Computed values

According to HSE06 hybrid DFT, Sn on C's site in 4H-SiC [P63mc] (on the 2b site with 4 Si neighbours at a mean 1.88 Å) (remark: the host's gap may be too narrow) has a (+/2+) double donor level above the valence band of 0.41 eV, a (+/2+) double donor level below the conduction band of 2.73 eV, a (0/+) donor level above the valence band of 0.90 eV and a (0/+) donor level below the conduction band of 2.24 eV.

At the DD-RSH-CAM level, Sc at the Ce position (Sc_{Ce}) in ceria (CeO2) [Fm-3m] (remark: less sure for a partly filled d or f shell; r2SCAN misplaces the host's 4f levels; this method missed its lab check) shows a (+/2+) double donor level above the valence band of 1.52 eV, a (+/2+) double donor level below the conduction band of 3.62 eV, a (−/+) transition level above the valence band of 1.96 eV and a (−/+) transition level below the conduction band of 3.17 eV.

According to dielectric-dependent range-separated hybrid r²SCAN, Si substitutional at the Hf site of freestanding single-layer 1T-HfS2 (remark: such values missed their lab check) has a (−/0) acceptor level above the valence band of 2.39 eV, a (−/0) acceptor level below the conduction band of 0.66 eV, a (0/-1) charge transition level relative to the vacuum level of -5.10 eV, a (2−/−) double acceptor level above the valence band of 2.83 eV, a (2−/−) double acceptor level below the conduction band of 0.22 eV and a (-1/-2) charge transition level relative to the vacuum level of -4.67 eV.

According to dielectric-dependent range-separated hybrid r²SCAN, an adatom of Cl on free-standing pentagonal monolayer PdS2 (remark: such values missed their lab check) has a (0/+) donor level above the valence band of 0.53 eV, a (0/+) donor level below the conduction band of 2.23 eV, a (+1/0) charge transition level relative to the vacuum level of -6.00 eV, a (−/0) acceptor level above the valence band of 2.04 eV, a (−/0) acceptor level below the conduction band of 0.72 eV and a (0/-1) charge transition level relative to the vacuum level of -4.49 eV.

According to DD-RSH-CAM, Er on Mg's site in MgO [Fm-3m] (remark: the host's gap may be too wide; this method missed its lab check; 4f levels left out) has a (0/+) donor level above the valence band of 8.45 eV and a (0/+) donor level below the conduction band of 0.07 eV.

At the r²SCAN+rVV10 level, an adatom of Se on free-standing monolayer SnSe (puckered) (remark: the carrier is lower when delocalised; one charge is never the lowest in HSE06 (negative U); such values missed their lab check) shows a (+/2+) double donor level above the valence band of -0.23 eV, a (+/2+) double donor level below the conduction band of 1.62 eV, a (+2/+1) charge transition level relative to the vacuum level of -4.88 eV, a (0/+) donor level above the valence band of -0.35 eV, a (0/+) donor level below the conduction band of 1.74 eV and a (+1/0) charge transition level relative to the vacuum level of -5.00 eV.

At the r²SCAN+rVV10 level, silicon interstitial embedded in the layer of an unsupported 2H-MoS2 monolayer (remark: the same atoms are lower as another defect; such values missed their lab check) shows a (0/+) donor level above the valence band of 0.15 eV, a (0/+) donor level below the conduction band of 1.62 eV, a (+1/0) charge transition level relative to the vacuum level of -6.01 eV, a (−/0) acceptor level above the valence band of 1.92 eV, a (−/0) acceptor level below the conduction band of -0.15 eV and a (0/-1) charge transition level relative to the vacuum level of -4.24 eV.

According to G0W0 from r²SCAN + r²SCAN relaxation energies, B on Al's site in MgAl2O4 spinel [Fd-3m] (remark: the host's gap may be too narrow; the carriers probably lie mostly on the host's atoms; not converged with the cell's size; not checked against measurements) has a (2−/0) transition level above the valence band of 7.85 eV.

At the dielectric-dependent range-separated hybrid r²SCAN level, an adatom of Ti on free-standing pentagonal monolayer PdSe2 (remark: such values missed their lab check) shows a (0/+) donor level above the valence band of 0.73 eV, a (0/+) donor level below the conduction band of 2.07 eV, a (+1/0) charge transition level relative to the vacuum level of -5.57 eV, a (−/0) acceptor level above the valence band of 1.94 eV, a (−/0) acceptor level below the conduction band of 0.87 eV and a (0/-1) charge transition level relative to the vacuum level of -4.36 eV.

At the r2SCAN meta-GGA level, Ge at the Zn position (Ge_{Zn}) in zinc blende SZn (in its lowest form at each charge) (remark: not checked against measurements) shows a (+/2+) double donor level above the valence band of 1.06 eV, a pressure coefficient of the (+2/+1) transition level relative to the valence band maximum of 0 meV/GPa and a rate of change with pressure of EC − ET for the (+2/+1) level of 59 meV/GPa.

According to PBEsol on r²SCAN geometries, Mo interstitial in hydrogenated amorphous silicon carbonitride (a-SiCN:H, 39 at.% H) (mean over cells' lowest sites) (remark: not checked against measurements; the glass is a bond-switching model; this method may prefer other sites; inside a band) has a (2+/3+) triple donor level above the valence band of -0.77 eV.

At the HSE06 hybrid DFT level, Sc on Hf's site in HfZrO4 [Cmmm] (remark: less sure for a partly filled d or f shell; a lower state may be missing; the host's gap may be too narrow; not checked against measurements) shows a (−/+) transition level above the valence band of 0.47 eV and a (−/+) transition level below the conduction band of 4.84 eV.

According to DD-RSH-CAM + a hydrogenic model with r²SCAN's band mass, interstitial Na (Na_{i}) in cubic GaP (remark: a lower state may be missing; this method missed its lab check) has a (0/+) donor level above the valence band of 2.28 eV and a (0/+) donor level below the conduction band of 0.03 eV.

At the HISS level, Se at the Si position (Se_{Si}) in zinc blende Si0.5Ge0.5 (an ordered alloy, net spin 0 μB at charge +2 and 1 μB at charge +1) (remark: this method missed its lab check) shows a (+/2+) double donor level above the valence band of 0.65 eV and a (+/2+) double donor level below the conduction band of 0.70 eV.

At the HSE06 hybrid DFT level, interstitial Al (Al_{i}) in zinc telluride (ZnTe) [F-43m] (remark: a lower state may be missing; the guest may have taken a host atom's site; spin-orbit coupling matters here, and is left out; this method missed its lab check) shows a (+/2+) double donor level above the valence band of 0.66 eV and a (+/2+) double donor level below the conduction band of 1.66 eV.

At the dielectric-dependent range-separated hybrid r²SCAN level, Se substitutional at the Sn site of freestanding single-layer 1T-SnSe2 (remark: the defect holds the carrier little better than the perfect sheet does; one charge is never the lowest in HSE06 (negative U); such values missed their lab check) shows a (0/+) donor level above the valence band of 0.06 eV, a (0/+) donor level below the conduction band of 2.30 eV and a (+1/0) charge transition level relative to the vacuum level of -6.98 eV.

According to HSE06 hybrid DFT, the N_O defect in amorphous InGaZnO4 with a low mass density of 4.75 g cm⁻³ (at an O site originally bonded to Ga at 1.82 Å, In at 2.06 Å, In at 2.11 Å) (remark: a learned potential made the glass; not checked against measurements, and a related check on crystals missed; one site in one model) has a (−/+) transition level above the valence band of 2.05 eV.

At the HSE06 hybrid DFT level, cobalt interstitial embedded in the layer of an unsupported 2H-MoTe2 monolayer (remark: such values missed their lab check) shows a (+/2+) double donor level above the valence band of -0.43 eV, a (+/2+) double donor level below the conduction band of 2.00 eV, a (+2/+1) charge transition level relative to the vacuum level of -5.65 eV, a (0/+) donor level above the valence band of 0.38 eV, a (0/+) donor level below the conduction band of 1.19 eV and a (+1/0) charge transition level relative to the vacuum level of -4.83 eV.

According to DD-r²SCAN, Cd at the Hf position (Cd_{Hf}) in m-HfO2 (net spin 2 μB at charge +2 and 1 μB at charge +1) (remark: the same atoms are lower as another defect; the host itself traps this carrier about as well) has a (+/2+) double donor level above the valence band of 0.73 eV and a (+/2+) double donor level below the conduction band of 5.85 eV.

At the HSE06 + a hydrogenic model with r²SCAN's band mass level, Si at the Te position (Si_{Te}) in rhombohedral Sb2Te3 [R-3m] (on the 3a site with 6 Sb neighbours at a mean 3.17 Å) (remark: an unsure finite-size correction; spin-orbit coupling matters here, and is left out; this method missed its lab check) shows a (−/0) acceptor level above the valence band of 0.00 eV, a (−/0) acceptor level below the conduction band of 0.43 eV, a (2−/−) double acceptor level above the valence band of 0.00 eV and a (2−/−) double acceptor level below the conduction band of 0.43 eV.

At the HSEsol level, a vacancy of La next to a vacancy of O in rhombohedral LaAlO3 [R-3c] (in its lowest form at each charge) (remark: not checked against measurements) shows a (0/+) donor level above the valence band of 0.52 eV.

At the r²SCAN with HSE06 band edges + a hydrogenic model with r²SCAN's band mass level, interstitial Na (Na_{i}) in zinc blende AsB (remark: a lower state may be missing) shows a (0/+) donor level above the valence band of 1.78 eV and a (0/+) donor level below the conduction band of 0.05 eV.

At the G0W0 from r²SCAN + r²SCAN relaxation energies level, Sb at the Zn position (Sb_{Zn}) in wurtzite OZn [P63mc] (remark: an unsure finite-size correction; the host's gap may be too narrow; not converged with the cell's size; not checked against measurements) shows a (2+/3+) triple donor level above the valence band of 1.33 eV.

According to G0W0 from r²SCAN + r²SCAN relaxation energies, Cu at the Ti position (Cu_{Ti}) in lead zirconium titanium oxide (Pb2ZrTiO6) [R3m] (remark: less sure for a partly filled d or f shell; the host's gap is unsure; not converged with the cell's size; not checked against measurements) has a (3−/2−) triple acceptor level above the valence band of 2.82 eV.